Formula, Symmetry, Case, measured, Theory, Remark, Result
AgCuSn, I4/mmm, "(001) surface, 6.3 Å film", -, DFT-r2SCAN, -, density of states within about 0.2 eV of the Fermi level 0.225 states/eV per atom
Se3TeW2, #12, "2D sheet, 2-layer-thick film", -, PET-MAD-S 1.6+D3(BJ) (machine-learned potential), -, cleavage energy 0.44 J/m2
GeSn, #51, "(0 0 1) face, hydrogen-terminated film, 6.3 Å thick", -, rVV10, -, ionization potential 5.10 eV
Ga2SSe, -, "neutral S on the Se site in a sheet, supercell size: 32 atoms", -, DFT-PBE, -, height between the outermost atoms 4.937 Å; mean outward shift of the defect site's first shell of neighbours -0.028 Å; largest shift of a host atom 0.040 Å
ZnCd4Se5, Cm, -, -, DFT-PBE, -, calculated band gap 0.50 eV
Pt2SiSn, #31, -, -, DFT-r2SCAN, doubtful: it includes the strain energy of another functional's geometry, formation energy -0.59 eV/atom
ReWMo2O12, I4mm, -, -, SevenNet-l3i5 (machine-learned potential), -, highest zone-centre vibration of the computed cell 928.0 cm⁻¹; energy of mixing from WMoO6 and ReMoO6 in the P4mm structure -2.340 meV/atom
ilmenite-type LiNbO3, R-3, "(0001) surface, 9.4 Å film", LiNbO3 (R3c): electron affinity 1.5 eV, DFT-PBEsol, -, electron affinity 2.73 eV
CuSiO3 (copper(II) metasilicate), #8, -, -, DFT-r2SCAN, -, magnetic moment 0.20 μB/atom
AlGaInN3, #156, -, -, DFT (LDA), -, calculated smallest direct gap 1.998 eV
HfTi7Si8, Fmmm, -, -, DFT-r2SCAN, -, lattice constant a 7.367 Å; lattice constant b 8.519 Å; lattice constant c 15.14 Å
Ge2Si3, #12, -, -, DFT-r2SCAN, -, lattice constant a 6.772 Å; lattice constant b 3.912 Å; lattice constant c 16.10 Å
S4Se2Sn3, #2, -, -, PBE+D3(BJ), -, hole mass (harmonic mean over directions) 0.711 m_e
3R-calcium disilicide, #166, "(10-11) face, 16.1 Å thick", -, DFT-PBEsol, -, surface energy 1.02 J/m2
CuTa, #166, -, -, DFT-PBE, -, lattice constant a 2.804 Å; lattice constant c 13.88 Å; density 12.89 g/cm³; mean distance to the nearest neighbour 2.804 Å; shortest distance between two atoms 2.804 Å
Tl2O (dithallium oxide), #166, "2D sheet, 4-layer-thick film", -, optB86b-vdW, -, electron affinity 3.96 eV
Co2HfSb2Ti, #160, -, -, MACE-MPA-0 (machine-learned potential), -, bulk modulus 152 GPa
Al3O6Sc, #8, -, -, DFT (LDA), -, hole mass (harmonic mean over directions) 2.056 m_e
Cd2V2O7, C2/m, "(110) surface, 5.5 Å film", -, MACE-MPA-0 (machine-learned potential), -, surface energy 0.31 J/m2
Co2Ge6IrMn3, #65, -, -, RPBE, -, density of states within about 0.4 eV of the Fermi level 0.600 states/eV per atom; spin polarisation near the Fermi level -0.26 %; largest spin moment on one atom 2.030 μB
HfO4V, #14, "(0 0 1) face, 5.1 Å thick", -, DFT-r2SCAN, -, magnetic moment 0.17 μB/atom
Ta2O5 (ditantalum pentoxide), #65, "(0 1 0) face, 19.5 Å thick", -, DFT-PBEsol, -, surface energy 0.75 J/m2
C2N2Nb3V, #156, -, -, SevenNet-l3i5 (machine-learned potential), -, formation energy -0.53 eV/atom
Al3GaLi4O8, #1, -, -, SevenNet-l3i5 (machine-learned potential), -, transverse speed of sound in a polycrystal 4.194 km/s; elastic Debye temperature 630.5 K